compound	space group	case	functional	remark	surface energy [J/m²]
NiPo	P63/mmc	(10-10) surface, 3.6 Å film	r²SCAN	-	0.50
rhombohedral Sc2InS	R-3m	(11-20) surface, 5.3 Å film	PBEsol	-	1.27
Ta4Mo	R-3m	(0001) surface, 4.7 Å film	EAM (force field)	doubtful	2.64
tetragonal IrPt	P4/nmm	(100) surface, 5.5 Å film	vdW-DF	doubtful: it includes the strain energy of another functional's geometry	2.09
hexagonal LiAuC2	P-6m2	(11-20) surface, 13.1 Å film	r²SCAN+rVV10+SOC	doubtful: it includes the strain energy of another functional's geometry	0.44
rhombohedral BaCa6	R-3	(11-20) surface, 8.2 Å film	AM05	-	0.71
monoclinic CuBSSe	Cc	(010) surface, 10.8 Å film	r²SCAN	-	0.34
monoclinic CoAuCu4Sn6	C2/m	(100) surface, 6.2 Å film	r²SCAN	-	1.04
trigonal Sc3Zn2Ga	P-3m1	(11-20) surface, 7.0 Å film	BEEF-vdW	doubtful: it includes the strain energy of another functional's geometry	1.29
trigonal Co2NiSi3	P-3m1	(10-10) surface, 13.5 Å film	PBEsol	-	1.47
Sr3P2	P-3m1	(10-10) surface, 17.6 Å film	WC	doubtful: it includes the strain energy of another functional's geometry	1.08
rhombohedral SrAl	R-3m	(11-20) surface, 6.7 Å film	r²SCAN+rVV10	-	0.77
hexagonal Ti4AlSiN2	P-6m2	(11-20) surface, 4.4 Å film	r²SCAN	-	2.26
orthorhombic In2AlN2As	Imm2	(100) surface, 9.2 Å film	r²SCAN	-	0.99
monoclinic Mg2ZrO4	C2/m	(010) surface, 8.3 Å film	rigid-ion Morse (force field)	-	1.90
Ce2AuP2O	C2/m	(110) surface, 3.9 Å film	PBEsol	-	1.07
trigonal MgPb2SSe2	P3m1	(11-20) surface, 6.1 Å film	r²SCAN+rVV10+SOC	doubtful: it includes the strain energy of another functional's geometry	0.62
monoclinic TlInTiF6	Cm	(010) surface, 12.1 Å film	r²SCAN	-	0.14
cubic Mg6Bi2N	Fm-3m	(111) surface, 20.8 Å film	PBEsol	-	0.57
CsVCl6	F-43m	(110) surface, 10.6 Å film	SevenNet-l3i5 (machine-learned potential)	-	0.04
tetragonal Ir2ZnGa	P4/mmm	(110) surface, 6.4 Å film	r²SCAN+SOC	-	1.94
hexagonal BaSr2Ag6	P6/mmm	(10-10) surface, 21.4 Å film	HSE06	doubtful: it includes the strain energy of another functional's geometry	0.63
tetragonal TiVC	I-42d	(110) surface, 9.7 Å film	WC	doubtful: it includes the strain energy of another functional's geometry	3.28
Ti3Ru2	P4/mmm	(101) surface, 6.0 Å film	SevenNet-l3i5 (machine-learned potential)	-	2.12